Calculated properties

crystal	symmetry	case	functional	result
α-cristobalite-like carbon dioxide	-	(100) surface plane, slab thickness = 8.0 Å	MACE-MPA-0 (machine-learned potential)	E_surf 0.0 J m-2
Fe3O4	I41/amd	Co substituting for Fe (4-fold site), 1 in 12	DFT-r2SCAN	density of states within about 0.4 eV of the Fermi energy 0.434 states/eV per atom; degree of spin polarisation around EF -70.22 %; net magnetic moment of the simulation cell (spin only) 19 Bohr magnetons; largest atomic spin magnetic moment 3.870 Bohr magnetons